Computed values

Calculations on Mg$_{4}$IrPtSi$_{2}$ (space group P$\bar{6}$m2) with DFT-PBEsol yield an intrinsic resistivity at 300 K of 8.4 μΩ cm. Calculations on Ti3VC2Ga2 (space group P3m1) with DFT-PBEsol yield an intrinsic resistivity at 300 K of 28.9 μΩ cm. Calculations on SrW$_{2}$Si$_{2}$C (space group P4/mmm) with DFT (r2SCAN) yield an intrinsic resistivity at 300 K of 53.1 μΩ cm. Calculations on VTa$_{3}$ (space group P4/mmm) (on the lattice of VW3) with DFT (r2SCAN) yield an intrinsic resistivity at 300 K of 13.8 μΩ cm. With DFT-PBEsol, we obtain for WPt$_{3}$ (space group Pm$\bar{3}$m) (remark: doubtful) an intrinsic resistivity at 300 K of 47.2 μΩ cm. With DFT-PBEsol, we obtain for La$_{2}$Ni$_{3}$P$_{4}$ (space group P$\bar{4}$m2) an intrinsic resistivity at 300 K of 39.8 μΩ cm. With DFT (r2SCAN), we obtain for ZrRuPdSi$_{2}$ (space group I$\bar{4}$m2) an intrinsic resistivity at 300 K of 23.3 μΩ cm. Calculations on NbPt3 (space group P63/mmc) (on the lattice of NbIr3) with DFT (r2SCAN) yield an intrinsic resistivity at 300 K of 40.4 μΩ cm. With DFT (r2SCAN), we obtain for ZrSi2 (space group P6222) an intrinsic resistivity at 300 K of 25.8 μΩ cm. In the lab, ZrSi2 (Cmcm) shows a resistivity of 35 μΩ cm. Calculations on TaW$_{3}$ (space group P4/mmm) with DFT-PBEsol yield an intrinsic resistivity at 300 K of 3.9 μΩ cm. Calculations on Ta$_{4}$WC$_{2}$N$_{3}$ (space group P3m1) with DFT-PBEsol yield an intrinsic resistivity at 300 K of 23.4 μΩ cm. Calculations on iridium(IV) oxide (space group P4$_{2}$/mnm) (+1% uniaxial strain along [110]) with DFT-PBEsol yield an intrinsic resistivity at 300 K of 8.2 μΩ cm. In experiments on unstrained IrO2 (rutile, P42/mnm), the resistivity is 35 μΩ cm (bulk). Calculations on Lu$_{2}$NiZn (space group Fm$\bar{3}$m) with DFT (r2SCAN) (remark: doubtful: two programs disagree under PBEsol) yield an intrinsic resistivity at 300 K of 21.2 μΩ cm. With DFT-PBEsol, we obtain for HfZrZnAg (space group P4mm) (on the lattice of HfZrAuAg) an intrinsic resistivity at 300 K of 25.5 μΩ cm. With DFT-PBEsol, we obtain for hcp elemental cadmium (at 1.5 GPa) an intrinsic resistivity at 300 K of 7.8 μΩ cm. Experiment gives Cd (hexagonal, P63/mmc) at ambient pressure a resistivity of 7.7 μΩ cm. With DFT-PBEsol, we obtain for Au2AgZn (space group Cmmm) an intrinsic resistivity at 300 K of 10.2 μΩ cm. With DFT-PBEsol, we obtain for h-zirconium ruthenium phosphide (remark: doubtful) an intrinsic resistivity at 300 K of 160.8 μΩ cm. With DFT (r2SCAN), we obtain for TiGaSi (space group Cmcm) an intrinsic resistivity at 300 K of 20.4 μΩ cm. With DFT (r2SCAN), we obtain for PdCu$_{3}$ (space group Pmm2) an intrinsic resistivity at 300 K of 3.0 μΩ cm. Calculations on MgAgInSn (space group P3m1) with DFT-PBEsol yield an intrinsic resistivity at 300 K of 19.9 μΩ cm. With DFT-PBEsol, we obtain for Hf3NbCN2 (space group I4mm) an intrinsic resistivity at 300 K of 32.8 μΩ cm. With DFT (r2SCAN), we obtain for ScAl2Si (space group Cmcm) an intrinsic resistivity at 300 K of 23.3 μΩ cm. Calculations on HfVW$_{2}$ (space group F$\bar{4}$3m) with DFT (r2SCAN) yield an intrinsic resistivity at 300 K of 14.6 μΩ cm. Calculations on BaZr$_{2}$As$_{2}$ (space group I4/mmm) with DFT-PBEsol yield an intrinsic resistivity at 300 K of 48.5 μΩ cm. With DFT (r2SCAN), we obtain for ordered Nb$_{0.5}$Ta$_{0.5}$Mo$_{2}$ (space group Cmm2) an intrinsic resistivity at 300 K of 6.2 μΩ cm. With DFT-PBEsol, we obtain for HfAgCuIn (space group F-43m) (remark: doubtful: two programs disagree under PBEsol) an intrinsic resistivity at 300 K of 16.0 μΩ cm. Calculations on HfZrNbN3 (space group P63mc) with DFT (r2SCAN) yield an intrinsic resistivity at 300 K of 44.6 μΩ cm. With DFT (r2SCAN), we obtain for Nb2B3 (space group Imm2) (on the lattice of W2B3) an intrinsic resistivity at 300 K of 24.2 μΩ cm. With DFT-PBEsol, we obtain for La$_{2}$Pd$_{2}$Ge (space group Immm) an intrinsic resistivity at 300 K of 43.4 μΩ cm. With DFT-PBEsol, we obtain for ScTiB$_{4}$ (space group P6/mmm) (1 + 1 superlattice) (remark: doubtful: two programs disagree under PBEsol) an intrinsic resistivity at 300 K of 6.5 μΩ cm. Calculations on MoNi2Cu (space group P4/mmm) with DFT-PBEsol yield an intrinsic resistivity at 300 K of 9.6 μΩ cm. With DFT-PBEsol, we obtain for TiTa$_{2}$AlC$_{2}$ (space group P6$_{3}$/mmc) (on the lattice of TiMo2AlC2) an intrinsic resistivity at 300 K of 16.8 μΩ cm.